DFT results

HSE06 run on (010)-oriented ordered Hg0.5Zn0.5Se surface (Cm), film 6.2 angstroms in thickness finished: surface energy per unit area = 0.27 J/m2
r2SCAN+D3(BJ) run on RuRhAlSi (F-43m) finished: DOS near EF (about ±0.2 eV) = 0.292 states/eV per atom, average electron speed at the Fermi level = 3.969 10⁵ m/s
optPBE-vdW run on (110)-oriented La2AuGe surface (Fm-3m), film 7.9 angstroms in thickness (remark: doubtful: it includes the strain energy of another functional's geometry) finished: surface energy per unit area = 0.84 J/m2
r2SCAN run on Sr4Bi2O (I4mm) finished: calculated minimum direct band gap = 1.420 eV
HISS run on IrCuAl2 (Cmme) finished: DOS near EF (about ±0.4 eV) = 0.055 states/eV per atom
r2SCAN+SOC run on (110)-oriented Ag8Ga surface (I4/mmm), film 12.1 angstroms in thickness finished: calculated energy band gap = 0.00 eV
HSE06 run on Ni2PtF8 (C2/m), (001) surface, 8.3 Å film (remark: not the ground state) finished: calculated energy band gap = 4.24 eV
HISS run on CaPd4In2 (I4/mcm) finished: DOS near EF (about ±0.4 eV) = 0.334 states/eV per atom